Simulation summary

Ca2MgTe3 (P6_3/mmc) by r²SCAN+rVV10 => volume 30.0 Å^3/atom
Co8Ga3Li3Sn5Ta8 (01-12) (R3m), treated as non-magnetic by r²SCAN (remark: may be polar) => γ_surf 2.32 J m-2
MgNi2O3 (Fm-3m) by r²SCAN => bulk modulus B 199 GPa
Mn4Co4Rh4SnSb3 (P-43m) by r²SCAN => crystallographic density Dx 9.62 g/cc, energy above the lowest-energy combination of other phases 43 meV per atom, cohesive energy Ec 4.38 eV/atom, density of states at the Fermi level 0.20 per eV per atom
CeZr2N4 (C2/m) by r²SCAN => rigidity modulus 100 GPa, Young's modulus of elasticity 256 GPa
BeP2Sn (I-42d) by r²SCAN+rVV10 => rigidity modulus 55 GPa, Young's modulus of elasticity 135 GPa
SrTi3O7 (I-4m2) by r²SCAN => crystallographic density Dx 4.51 g/cc, cohesive energy Ec 6.58 eV/atom
O9Sr5Ti2 (I4/mmm) by r²SCAN+U => bulk modulus B 131 GPa
tetragonal germanium(IV) oxide (100) by r²SCAN+rVV10 => ionisation potential from a semi-local functional 8.65 eV, CBM depth below vacuum (semi-local functional) 6.08 eV
FeNiB2 (Amm2) by r²SCAN => maximum local moment m_max 1.81 μ_B, magnetization 0.00 T, magnitude of the spin polarisation P at the Fermi energy 0.00 %, FM stabilisation energy against the most favourable competing order -12 meV per magnetic atom
AcAlCoLaO6 (P4_2/mmc) by r²SCAN => volume 11.2 Å^3/atom
Al4Sb2SeTe2 (Cm) by HSE06 => computed direct gap Eg^dir 2.22 eV, computed band-gap energy (incl. SOC) 2.01 eV
ordered SnTe0.25S0.75 (Pm) by the study of doping limits (r²SCAN+rVV10, against HSE06's band edges) => n-type dopability limit below the conduction-band minimum (CBM) 0.36 eV
ClN47W24 (C2) by r²SCANh => computed band gap 0.87 eV
As2BGa (I-42d) by r²SCAN => bulk modulus B 100 GPa
NiRu2Al3 (Cmmm) by r²SCAN => vF (rms) 7.36 10⁵ m/s, a-axis plasma energy ħω_p 5.57 eV, b-axis plasma frequency 4.98 eV, plasma frequency for light polarized along c 4.14 eV